Calculated properties

With r2SCAN, we obtain for the 24 Ga atoms in amorphous InGaZnO_x (In/Ga/Zn molar ratio 3/2/1) (quenched sample no. 8, free of defects) (remark: not checked against measurements; a learned potential made the glass) an average initial-state chemical shift in Ga 1s binding energy for the 15 sites that are 4-fold coordinated by oxygen, referenced to the mean over all gallium sites of -0.04 eV and an average initial-state chemical shift in Ga 1s binding energy for the 9 sites that are 5-fold coordinated by oxygen, referenced to the mean over all gallium sites of 0.06 eV.